Bi3Sb2Te (space group P-3m1); BEEF-vdW; theoretical band gap: 0.0 eV
AgBiSTe (space group R3m, no. 160), keeping the NaBiSTe lattice; DFT-LDA; theoretical band gap: 0.3 eV
Fe2BiSbO8 (space group Immm, no. 71); HISS (remark: not the ground state; doubtful); theoretical band gap: 2.7 eV
ordered In0.75Al0.25As0.5Sb0.5 (space group Pmm2, no. 25), under uniaxial strain of +3% in the [010] direction; evGW@r²SCAN; theoretical band gap: 0.4 eV